* AlCrO3 [R-3]: r2SCAN+U density 4.63 g/cm³, energy above competing phases 12 meV/atom